Simulation summary

According to HSE06, the (010) face of Mn<sub>2</sub>HfWO<sub>8</sub> in Cmmm (slab thickness = 10.5 Å) (remark: not the ground state) has a computed band gap of 2.47 eV. According to MACE-MPA-0 (machine-learned potential), a neutral Y-on-In antisite in B2 YIn in Pm-3m (32-atom cell, Y-rich) has a defect formation energy of 0.22 eV.